Computed values

## NiAu$_2$F$_8$ (001) [P2$_1$/c, monoclinic], terminated by F over F and Au, from the bulk band edges
HSE06 results
electron affinity: 7.27 eV

## Cs$_4$B$_9$S$_9$ (001) [P$\bar{1}$, triclinic], terminated by Cs over S and Cs, from the bulk band edges
HSE06 results
ionization energy: 5.07 eV

## pyrite-type PtSb$_2$ (111) [Pa$\bar{3}$, cubic], terminated by 3 Sb over Sb
r2SCAN results
work function: 4.59 eV

## KSb [P2$_1$/c, monoclinic]
r²SCAN+rVV10 with HSE06 band edges results
p type limit above valence band: -0.56 eV

## zinc-blende ZnTe, Te-site P paired with a Te-site vacancy (PTe–VTe)
HSE06 results
remark: the host may rearrange around P_Te–v_Te(-1); P_Te–v_Te can rearrange into a lower defect; shallow levels aren't counted
lowest stable charge: -1 e

## CdAl$_4$As$_4$Se [R3m, rhombohedral], Cd-site Li (LiCd), defect formation energy minimized over growth conditions
r²SCAN with HSE06 band edges results
remark: further charges may be stable
formation energy with Fermi level in mid gap: 0.20 eV

## ZnNi$_2$O$_3$(O$_2$) [C2/m, monoclinic], (20$\bar{1}$) surface, terminated by O over Ni
r2SCAN results
work function: 5.87 eV

## Ba2 F8 Ru1 (010) surface [C2/m, No. 12], terminated by 2 F, with Ba₂RuF₄ beneath
r2SCAN results
moment within spheres of topmost atoms (Ru): 1.15 μB

## Cu$_2$VO$_3$(PO$_4$) [Cm, monoclinic], (010) surface, terminated by Cu over 2 O
r2SCAN results
filled surface states above valence top: 0.16 eV
empty surface states below conduction bottom: 0.15 eV
tensile surface stress averaged over directions: -0.4 N/m

## W$_7$MoSe$_{16}$ [P$\bar{6}$m2, hexagonal], Se-on-Mo antisite (SeMo), defect formation energy minimized over growth conditions
r²SCAN+rVV10 with HSE06 band edges results
formation energy with Fermi level at valence band top (charge +1): 2.83 eV
formation energy with Fermi level at valence band top (charge 0): 2.91 eV
formation energy with Fermi level at valence band top (charge -1): 3.79 eV
formation energy with Fermi level at valence band top (charge -2): 5.14 eV

## monoclinic HfO$_2$ [P2$_1$/c, monoclinic], Hf-site Al paired with a Li interstitial ($\mathrm{Al_{Hf}}$–$\mathrm{Li_{i}}$)
HSE06 results
binding energy (positive if they attract) (Fermi level at mid-gap): 1.16 eV
binding energy (positive if they attract) (between neutral defects): 5.75 eV

## Cd$_4$TeSe$_3$ (100) [Pmm2, orthorhombic], terminated by Cd$_2$Se$_2$ over Cd$_2$TeSe, from the bulk band edges
r²SCAN+rVV10 results
electron affinity: 4.84 eV